Simulation summary

CuPt2 (001) surface (Pnma, orthorhombic), 8.1 Å film by DFT-r2SCAN → surface energy per unit area 1.82 J/m^2
Fe3Co (P4/nmm), (100) surface, 4.2 Å film by DFT-r2SCAN → mean density of states in a window of roughly ±0.2 eV centred on EF 0.764 states/eV per atom, spin polarisation of the electronic states near the Fermi level -54.80 %, maximum local spin moment 3.244 μB
InNi2U (Fm-3m, cubic), Zr_U center, 1 in 8 by r2SCAN-L → mean density of states in a window of roughly ±0.4 eV centred on EF 1.455 states/eV per atom
ReVMo2S8 (Cm, monoclinic) by HISS → mean density of states in a window of roughly ±0.4 eV centred on EF 0.225 states/eV per atom
BaMgAg (I4/mmm), (100) surface, 9.4 Å film by PBEsol+D3(BJ) (remark: doubtful) → mean density of states in a window of roughly ±0.2 eV centred on EF 0.666 states/eV per atom
AgAsO3 (R-3), neutral Ag-on-As antisite, 30-atom cell by r2SCANh → theoretical largest gap near EF 1.289 eV, theoretical E_LUMO − E_HOMO 1.289 eV
delafossite copper indium oxide (R-3m, rhombohedral), Br_O center, 1 in 14 by LAK (remark: doubtful: it includes the strain energy of another functional's geometry) → ΔE_sub 4.28 eV
lithium niobate-type magnesium titanium trioxide (11-20) surface, 10.1 Å film by DFT (LDA) → E_vac − E_CBM 4.42 eV